Lu7HfW11SbO48 (space group P1), (010) surface
functional: r²SCAN
surface energy σ: 0.45 J m-2

PtBa (space group P63/mmc, No. 194), (11-24) surface plane
functional: r²SCAN+rVV10
surface energy σ: 0.86 J m-2

Bi4Pd3 (space group C2/m, No. 12), (11-1) surface plane
functional: r²SCAN
surface energy σ: 0.58 J m-2

CsYAc2Sb2Te2 (space group R-3m), (0001) surface
functional: r²SCAN+rVV10
surface energy σ: 0.43 J m-2